orthorhombic La2SSe2 (space group No. 62)
functional: r2SCAN+rVV10
formation enthalpy: -2.4 eV per atom

CsSnP (space group P63mc)
functional: r2SCAN meta-GGA
formation enthalpy: -0.4 eV per atom

tetragonal IrPRh (space group No. 129)
functional: r2SCAN meta-GGA
formation enthalpy: -0.7 eV per atom

orthorhombic yttrium oxytungstate (space group No. 19)
functional: HSE06 hybrid DFT
formation enthalpy: -3.1 eV per atom
experiment: Y2WO6 (P2/c): formation enthalpy = -2929 kJ/mol

cubic cesium niobate (space group No. 227)
functional: r2SCAN+rVV10
formation enthalpy: -2.7 eV per atom

monoclinic F2H12Mg7 (space group No. 14)
functional: r2SCAN meta-GGA
formation enthalpy: -0.8 eV per atom

hexagonal Co3Ge2Y (space group No. 191)
functional: r2SCAN meta-GGA
formation enthalpy: -0.3 eV per atom

triclinic CaHf15O31 (space group No. 1)
functional: r2SCAN meta-GGA
formation enthalpy: -3.7 eV per atom

NaLuPt6Ag2B2 (space group R3m)
functional: r2SCAN meta-GGA
formation enthalpy: -0.6 eV per atom

tetragonal B2Cd2Rh5Si (space group No. 127)
functional: DFT-LDA
formation enthalpy: -0.5 eV per atom

tetragonal Ir2P3Pt4Rh2 (space group No. 109)
functional: r2SCAN meta-GGA
formation enthalpy: -0.5 eV per atom

rhombohedral alumina (space group No. 148)
functional: r2SCAN meta-GGA
formation enthalpy: -3.1 eV per atom
experiment: Al2O3 (corundum, R-3c): formation enthalpy = -1675.7 kJ/mol (single crystal, 298.15 K, combustion calorimetry)

TaNb2Sn (space group P4/nmm), no spin
functional: r2SCAN meta-GGA
formation enthalpy: 0.0 eV per atom

orthorhombic AsBiTe3 (space group No. 43)
functional: r2SCAN+rVV10
formation enthalpy: -0.1 eV per atom

rhombohedral Br2C16Ca3 (space group No. 166)
functional: r2SCAN+rVV10
formation enthalpy: -0.4 eV per atom

hexagonal Al9CsRh2 (space group No. 191)
functional: r2SCAN meta-GGA
formation enthalpy: -0.5 eV per atom

monoclinic bismuth arsenate (space group No. 11)
functional: r2SCAN meta-GGA
formation enthalpy: -1.4 eV per atom
experiment: BiAsO4 (phase not stated): formation enthalpy = -795.21 kJ/mol (298.15 K)

Tc3NiPd2 (space group P63/mmc)
functional: r2SCAN meta-GGA
formation enthalpy: 0.0 eV per atom

tetragonal Al2GaInSb4 (space group No. 121)
functional: r2SCAN meta-GGA
formation enthalpy: -0.2 eV per atom

LaZnPO (space group P4/nmm)
functional: r2SCAN meta-GGA
formation enthalpy: -2.1 eV per atom

monoclinic CuSe4Tl2V (space group No. 5)
functional: r2SCAN+rVV10
formation enthalpy: -0.6 eV per atom

monoclinic Cr5IrO24Ta6 (space group No. 10)
functional: r2SCAN+U
formation enthalpy: -2.7 eV per atom

B2PoF6 (space group P31)
functional: r2SCAN+rVV10
formation enthalpy: -2.6 eV per atom

monoclinic K3MoO5 (space group No. 15)
functional: r2SCAN+U
formation enthalpy: -1.9 eV per atom

orthorhombic BaBrO3V (space group No. 62)
functional: r2SCAN meta-GGA
formation enthalpy: -2.8 eV per atom

orthorhombic AlCu3Hf5Ir2Sn4 (space group No. 44)
functional: r2SCAN meta-GGA
formation enthalpy: -0.6 eV per atom

La2Y2O4TeF2 (space group I4/mmm)
functional: r2SCAN meta-GGA
formation enthalpy: -3.8 eV per atom

Zn3BeS4 (space group P-43m)
functional: r2SCAN+rVV10
formation enthalpy: -1.0 eV per atom

tetragonal Co39Ga38Zr3 (space group No. 83)
functional: r2SCAN meta-GGA
formation enthalpy: -0.2 eV per atom

HfZrSiN4 (space group Imma)
functional: r2SCAN meta-GGA
formation enthalpy: -1.4 eV per atom

rhombohedral Ba3Ir6O19Rb (space group No. 146)
functional: r2SCAN meta-GGA
formation enthalpy: -1.4 eV per atom

tetragonal Co2GeMg2Sn (space group No. 129)
functional: r2SCAN meta-GGA
formation enthalpy: -0.1 eV per atom